We ran one-shot HSE06 on r2SCAN+rVV10 orbitals and geometries on a free-standing ZrO2 slab (parent phase: polar orthorhombic Pca21, orientation: (100), cation layers: 6) (polar axis c, 1×2 cell, bare, doped with 1 Ge for Zr per 51 Å² cell, dopants in the outermost cation layer) (remark: the same calculation in r2SCAN+rVV10 missed its lab check; includes the doped film's leaving its phase with the dopants in the middle) and found that its segregation energy from the film's middle (negative if favorable) is -0.372 eV per Ge.